Simulation summary

Q: What does LAK on r2SCAN geometries give for an H atom (neighbours Ga at 1.66 Å (which has 4 O), Zn at 1.77 Å (4 O); nearest O at 2.43 and 2.48 Å) at an O vacancy holding one H (charge -1; as H on metal; the missing O was bonded to 2 In and 1 Zn; nearest metals In at 1.8 Å, In at 1.9 Å, Zn at 2.2 Å, Ga at 2.8 Å and Ga at 3.0 Å) in amorphous InGaZnO4 (remark: such values missed their lab check, which had only other elements; a learned potential made the glass; the structure isn't a minimum in HSE06; it may ionize in a larger cell; metals trap two of the electrons, and in HSE06 such forms are almost never as stable as charge +1)?
A: The C_Q(²H) is 0.064 MHz and the EFG asymmetry parameter η is 0.28.